First-principles data

formula; case; functional; remark; mean IE of the two faces [eV]; χ (mean of both faces) [eV]; theoretical electronic band gap (counting any surface states) [eV]
unsupported 3-cation-layer ZrO2 (211) slab cleaved from the antipolar Pbca phase; Miller indices referred to a 10.1 × 5.3 × 5.1 Å cell, clean surface; one-shot HSE06 on r2SCAN+rVV10 orbitals and geometries; "not checked against measurements; the k-mesh can miss a band edge"; 7.76; 2.63; 5.13
unsupported 5-cation-layer HfO2 (100) slab cleaved from the cubic Fm-3m phase; no adsorbates, symmetry imposed; r2SCAN+rVV10; "not checked against measurements; keeps its phase only while its symmetry is held; the k-mesh can miss a band edge"; 7.57; 3.76; 3.81